Simulation summary

When Sn2WMoS8 (Pmm2) (-4.5% biaxial strain in the (100) plane) is calculated with DFT-LDA (remark: doubtful: it includes the strain energy of another functional's geometry), the strain energy per atom is -12.82 meV per atom.